First-principles data

Calculations on a sheet of tetragonal CuSnO$_{2}$ (space group P4mm) (2 layers) with PBE+D3 (remark: doubtful) yield a density of states within about 0.2 eV of the Fermi level of 0.260 states/eV per atom. With revPBE, we obtain for a neutral tungsten-site vacancy (VW) (site 2 of 2) in a sheet of W$_{2}$MoS$_{6}$ (27-atom cell) (remark: doubtful: the moment doesn't fit the electron count, so bands are partly filled on this k-mesh) a net spin moment of the cell of 0.893 μB and a largest spin moment on one atom of 0.107 μB. With SevenNet-l3i5 (machine-learned potential), we obtain for tetragonal CsSeO$_{4}$ (space group I4$_{1}$/amd) a formation energy of -0.85 eV/atom. With PBEsol, we obtain for trigonal Pb$_{3}$SeTe$_{2}$(10$\bar{1}$0) surface (space group P$\bar{3}$m1) (7.8 Å film) an electron affinity of 4.14 eV. With PBE, we obtain for KLaRuO4 (space group I4mm) (under +3% of biaxial strain in the (001) plane) a density of states within about 0.4 eV of the Fermi level of 0.680 states/eV per atom. Calculations on triclinic SnSi$_{3}$SSe$_{7}$ (space group P1) with r2SCAN yield a formation energy of -0.50 eV/atom. Calculations on F substituting for O (next to 2 Ge and 1 Si) in GeSiO4 (space group Cmmm) (1 in 16) with PBE+D3 (remark: doubtful: it includes the strain energy of another functional's geometry) yield a substitution energy of 2.00 eV. Calculations on a sulfur substitutional on germanium (SGe) (site 1 of 5) in orthorhombic SiGe (space group Imm2) (20% S) with PBEsol yield a lattice constant a of 4.078 Å, a lattice constant b of 4.078 Å, a lattice constant c of 24.91 Å, a mean distance from the doped site to its 4 nearest neighbours of 2.270 Å and a change in volume per atom of -2.561 %. Calculations on the (100) surface of ZrWTe8 (space group P422) (13.2 Å film) with PBE yield a computed band gap of 0.00 eV. With rev-vdW-DF2, we obtain for trigonal W$_{2}$S$_{3}$Se (space group P3m1) a lattice constant a of 3.202 Å and a lattice constant c of 12.58 Å. With PBEsol, we obtain for orthorhombic TaNbAsP (space group Imm2) a volume of 16.3 Å³/atom. Calculations on hexagonal Co$_{2}$Al$_{5}$ (space group P6$_{3}$/mmc) with PBEsol yield a formation energy of -0.48 eV/atom. As measured, it has a formation enthalpy of -0.434 eV/atom (hexagonal). Calculations on α-Ga2O3 (space group R-3c) with revPBE yield a computed smallest direct gap of 2.636 eV. Experimentally, it has a smallest direct gap of 5.3 eV (α (corundum)). With LDA, we obtain for the (010) surface of TiO2 (space group Pnma) (3.7 Å film) a mean distance to the nearest neighbour of 1.800 Å, a distance between the film's outermost nuclei of 2.446 Å and a shortest distance between two atoms of 1.795 Å. Calculations on a carbon substitutional on nitrogen (CN) (site 2 of 4) in triclinic Ge$_{2}$TiSiN$_{4}$O$_{2}$ (space group P1) (25% C) with PBE yield a net spin moment of the cell of 1 μB and a largest spin moment on one atom of 0.232 μB. With LAK, we obtain for NbTaTi2O8 (space group C2/m) a net magnetic moment of 0.16 μB/atom.